First-principles data

bilayer of H-WSTe (S-W-Te from the bottom) on MoSe2 in AbA AcA stacking, stacking order: bottom → top, anions: uppercase, in-plane lattices: strained to match by optB86b-vdW (remark: not checked against measurements) => electrostatic potential offset between vacuum plateaus (top minus bottom) 1377.3 mV
pair of neutral V and Cs atoms in vacuum, lowest state found, V(r)/(Z_1Z_2e²/4πε_0r) by scalar-relativistic r2SCAN (remark: not checked against measurements; r2SCAN's free V atom has a configuration that isn't the lowest in CCSD(T)) => interatomic screening function at 1.6 Å separation 0.00144, interatomic screening function at 1.8 Å separation 0.000722, interatomic screening function at 2 Å separation 0.000332, interatomic screening function at 2.2 Å separation 0.000113, interatomic screening function at 2.4 Å separation 5.8e-06, interatomic screening function at 2.6 Å separation -4.37e-05
cluster of 4 Rh atoms on the bare TaC(100) surface, no reaction with the surface by RPBE (remark: the same calculation in r2SCAN+rVV10 missed its lab check) => energy of the heaped or upright form less the flat-lying form 0.68 eV
Si0.5Ge0.5(100)-(2×1) with one F per dimer atom, etch step F2(g) → F (on a further Si) + F (on its neighbour Si and a further Ge), with the surface's Si-Ge parted (the first reaction of F2 near the Si-Ge dimer bond of (*Ge)(*GeF)(*Si)SiF), site with one Si atom initially bonded to one F (1.59 Å), one Si (2.36 Å) and two Ge (2.39, 2.47 Å), 1.22 nm² surface cell by r2SCAN+rVV10 (remark: this method missed its lab check on barriers; another bond may react more easily; one random arrangement of the alloy) => ΔE‡ relative to the adsorbed state 0.06 eV, TS energy relative to separated reactants -0.19 eV, transition-state energy relative to the final state, E_TS − E_FS 5.47 eV, overall activation barrier (maximum energy increase from any state to a subsequent one) 0.06 eV